Computed values

When gaseous SbH2(iPr)⁻ (doublet, anion of: dihydrido(isopropyl)antimony) is calculated with ωB97X-D3(BJ) (remark: the ion is at best metastable), the maximum Hirshfeld spin population (α − β) of one monoatomic hydrogen ligand on the central antimony is 0.14 and the Hirshfeld spin population on the isopropyl ligand is 0.30.